First-principles data

At the r2SCAN with HSE06 band edges level, the point defect W_Al in MgAl2O4 spinel [Fd-3m] (with the pure elements as reservoirs) (remark: not checked against measurements) shows an E_form (EF at midgap) of 5.53 eV and a most stable charge state with the Fermi level at midgap of 1 e.
According to harmonic transition-state theory on optB88-vdW//rev-vdW-DF2, scission of SiH3CH3* into CH3* and SiH3* on Si-terminated TiSi2 (111) in the C54 structure, precovered with 4.4 CH3CH(CH3)O per nm² (1.36 nm² cell) (remark: the same calculation in rev-vdW-DF2 missed its lab check on clean surfaces' barriers; the layer has a lower arrangement that the search missed; the surface itself rearranges; counts from the reactant's rearranged layer; the top may be too high, as its layer is in a higher form than the reactant's; the search may have missed a lower arrangement of the layer) has a log10 of the unblocked reaction probability per gas-surface encounter at 300 °C (no blocking by the layer) of -20.7.
According to optB86b-vdW on r2SCAN geometries, platinum diffusion via vacancies in cubic AuAl2 [Fm-3m] (starting from Pt on Al's site and a vacancy of Al, whose lowest pair has Pt moved to Au's site) (remark: the same calculation in r2SCAN missed its lab check) has a diffusion activation energy at constant vacancy concentration of 0.67 eV.
According to r2SCAN, decohesion at a (100) layer of nickel atoms substituting for titanium in cubic TiN [Fm-3m] (2.79 Ni per nm² or 1 per 4 primitive cells of the plane, neutral cell, cut between atomic planes 2.12 Å apart, with Ti and N outermost on both sides, with Ni on the relaxed surface after cleaving) has a work function Φ (of the face with Ni) of 3.34 eV.
According to r2SCAN, decohesion at a (111) layer of copper atoms substituting for rhodium in cubic Rh [Fm-3m] (4.0 Cu per nm² or 1 per 4 primitive cells of the plane, neutral cell, cut between atomic planes 2.19 Å apart) (remark: this method missed its lab check; r2SCAN probably overstates the clean faces' magnetism) has an E_seg per Cu atom (bulk → relaxed cleavage surface, negative values weaken cohesion) of -0.29 eV and a relative shift of the relaxed separation work from the pure-crystal value of -4.0 %.
According to LAK on r2SCAN geometries, an O atom (bonded to 2 Ga and 1 Zn; 3.45 Å from the defect) at interstitial H (charge +1; as a hydroxyl; nearest metals Ga at 2.3 Å, Ga at 2.4 Å, Ga at 2.6 Å, Zn at 2.6 Å and Zn at 3.0 Å) in a-GaZnO (Ga:Zn = 2:1) (remark: such values missed their lab check; a learned potential made the glass; the sign means little, as η is near 1) has a NQCC C_Q for ¹⁷O of 4.65 MHz.
At the rev-vdW-DF2 level, AlH2F on Al-terminated ZrAl3(110) with the ZrAl₃-type (D0₂₃) structure (remark: this method missed its lab check) shows an adsorption energy, with more negative values meaning stronger binding of -2.04 eV and an E_f [reference phases: Al(s), HF(g), H2(g)] of -2.48 eV.
According to RPBE on r2SCAN geometries, Sb in solid solution in hexagonal NbSi2 [P6_222] (rich limits set by the pure elements or spontaneous vacancies, ignoring other compounds) (remark: the same calculation in r2SCAN missed its lab check) has an equilibrium activation energy for diffusion by the Si vacancy mechanism, relative to its most stable site (Nb-rich limit) of 2.01 eV and an activation energy for Si-vacancy-mediated diffusion at equilibrium under Si-rich conditions, referenced to the most stable site of 2.80 eV.
At the DD-r2SCAN level, the point defect Hf_La in A-La2O3 (net spin 1 μB at charge 0 and 0 μB at charge -1, in a metastable form at charge 0) (remark: one charge is never the lowest (negative U); the host also self-traps holes; such values missed their lab check) shows a 0 K emission peak width (FWHM) for capture of a VBM hole by the -1 charge state of 0.44 eV.
According to PBEsol on HSE06 geometries, O_i–Ga_Al in α-Al2O3 (charge -1, spin 1/2, about C1 symmetry, nucleus: Al with 6 O at 1.83 to 2.05 Å, 1.85 Å from the atom with the most spin) (remark: this charge is never the stable one) has a ²⁷Al CQ of -7.45 MHz and a Voronoi spin population of the atom of -0.003 electrons.
At the r2SCAN level, an In atom (bonded to 5 O; 3.11 Å from the defect) at interstitial H (charge -1; as a hydroxyl; nearest metals In at 2.3 Å, In at 2.7 Å, In at 2.7 Å, In at 2.8 Å and In at 3.1 Å) in amorphous In2O3 (a-In2O3) (remark: not checked against measurements; a learned potential made the glass; it may ionize in a larger cell; metals trap two of the electrons, and in HSE06 such forms are almost never as stable as charge +1; includes a lasting rearrangement of the glass; without the cell's charged background, about 0.2 eV higher per unit of positive charge; with the core hole its sign may differ) shows an initial-state ΔBE(In 1s) vs. the In mean in the defect-free film of -0.10 eV and an initial-state indium 1s core-electron binding energy minus that of the same atom without the defect of 0.08 eV.
At the HSE06 level, H_i–Ta_Zr in m-ZrO2 (charge +1, spin 1/2, about C1 symmetry, nucleus: Ta with 7 O at 2.06 to 2.20 Å and 1 H at 2.36 Å, part of the defect and with the most spin) (remark: transition-metal guests' couplings missed their lab check; this charge is never the stable one; much of the isotropic part may be the PAW potential's error; the PAW potential made test molecules' isotropic parts too large; the orbital term is left out, and may be large; the isotropic part lacks core polarization; in a test radical the isotropic part was over 25% off the all-electron value) shows a smallest-magnitude principal value of the ¹⁸¹Ta hyperfine coupling tensor of -357 MHz, an A(¹⁸¹Ta) principal component (intermediate in magnitude) of -409 MHz and a largest-magnitude principal value of A(¹⁸¹Ta) of -583 MHz.
At the HSE06 ΔSCF on r2SCAN geometries level, a Zn atom (with a share of the trapped electrons; neighbours O at 1.96 and 1.96 Å; nearest metal Zn at 2.37 Å; 4.57 Å from the defect) at interstitial H (charge -1; as a hydroxyl; nearest metals Zn at 2.4 Å, Zn at 2.4 Å, Ga at 2.5 Å, Zn at 2.9 Å and Zn at 3.1 Å) in amorphous Ga-Zn oxide (Ga:Zn = 1:2) (remark: not checked against measurements; a learned potential made the glass; metals trap two of the electrons, and in HSE06 such forms are almost never as stable as charge +1; includes a lasting rearrangement of the glass; without the cell's charged background, about 0.2 eV higher per unit of positive charge) shows a ΔEB(Zn 2p) with respect to the pristine-film Zn average of 0.51 eV.
According to LAK on r2SCAN geometries, a Ga atom (bonded to 4 O; 3.96 Å from the defect) at an O vacancy holding one H (charge -1; as H on metal; the missing O was bonded to 2 In, 1 Ga and 1 Zn; nearest metals In at 1.8 Å, Zn at 1.9 Å, Ga at 2.3 Å, In at 2.6 Å and Zn at 3.0 Å) in amorphous InGaZnO4 (a-InGaZnO4) (remark: such values missed their lab check; a learned potential made the glass; it may ionize in a larger cell; metals trap two of the electrons, and in HSE06 such forms are almost never as stable as charge +1) has a ⁷¹Ga quadrupolar coupling constant C_Q of 26.5 MHz.
According to r2SCAN, cubic NiSi2 [Fm-3m] (fluorite-type structure, in tension along [100], other stresses relaxed) has a Cauchy stress at 15% tensile strain of 14.0 GPa, a Cauchy stress at 17.5% tensile strain of 15.9 GPa, a Cauchy stress at 20% tensile strain of 17.8 GPa, a Cauchy stress at 22.5% tensile strain of 19.6 GPa, a Cauchy stress at 25% tensile strain of 20.9 GPa and a Cauchy stress at 27.5% tensile strain of 22.1 GPa.
According to optB86b-vdW, a 6-layer stack of BN in Ab Bc Ca Bc Ca Bc stacking (sites lettered from the bottom, anions in capitals) (remark: not checked against measurements; this method probably binds layers somewhat too strongly) has a binding energy per interface between layers of 25.66 meV/Å^2.